Mn3Ni3AsP2 (P-6) by DFT (PBE) (remark: not the ground state) → formation energy -0.5 eV atom⁻¹
InGaS3 (C2/m), -2% biaxial strain in the (100) plane by PET-OMat-S (machine-learned potential) → E_strained − E_unstrained 3.083 meV atom⁻¹, mean biaxial stress (tension positive) -1.193 GPa
ordered AlP0.25As0.5Sb0.25 (R3m) by GFN1-xTB (tight binding) → volume 22 Å³/atom
CaFe2GeO6 (C2) by PBE+U → net magnetization 0.0 μ_B/atom
h-boron nitride (P63/mmc), +2.4% biaxial strain in the (0001) plane by non-SCC DFTB+LJ (tight binding) → effective mass of electrons 0.63 mₑ
Li6TeO6 (R-3), +1.2% biaxial strain in the (0001) plane by DFT (PBE) (remark: doubtful) → reciprocal of the direction-averaged inverse hole effective mass 5.657 mₑ
cubic perovskite potassium trifluorozincate, -0.75% uniaxial strain along [001] by HSE06@PBE → theoretical E_gap 6.3 eV
AuSn8Sb (C222), +1.5% biaxial strain in the (100) plane by DFT (PBE) → longest Sn bond length in the first coordination shell 3.410 Å, strain perpendicular to the (100) plane -1.647 %
Sc4O3S3 (P2/m) by DFT-LDA (remark: doubtful: it includes the strain energy of another functional's geometry) → formation energy -2.7 eV atom⁻¹
ordered Cd0.4Mg0.6S0.6Se0.4 (R3m) by PET-OMAD-S (machine-learned potential) → elastic stiffness coefficient c44 12.90 GPa, ν (Hill average) 0.371, longitudinal sound velocity v_l (polycrystalline) 4.443 km/s, isotropic aggregate V_S 2.014 km/s, θ_D from elastic constants 231.9 K
YGaAlN3 (Imm2) by PET-OMat-S (machine-learned potential) → formation energy -0.9 eV atom⁻¹
calcite-type ferric borate (R-3c), -0.8% uniaxial strain along [0001] by r2SCAN meta-GGA (remark: not the ground state) → average strain perpendicular to the loading direction 0.169 %
GaS (gallium monosulfide), atomically thin sheet by PBEsol+D3 → average in-plane Young's modulus of the sheet 83.15 N/m
WS2 (tungsten disulphide), atomically thin sheet by HSE06 hybrid DFT (remark: doubtful: the step to a band edge, which was taken from another method's bands, may not hold here) → IP 6.1 eV
Ti7C3N4 (R3m), -0.75% biaxial strain in the (11-20) plane by r2SCAN meta-GGA → DOS near E_F (about ±0.4 eV) 0.305 states/eV per atom, E_strained − E_unstrained 2.099 meV atom⁻¹, mean biaxial stress (tension positive) -4.693 GPa
L12 MnNi3, -2.25% biaxial strain in the (001) plane by DFT (PBE) → theoretical E_gap 0.0 eV [measured: unstrained MnNi3 (ordered fcc, Pm-3m): band gap = 0 eV (metallic, no gap)]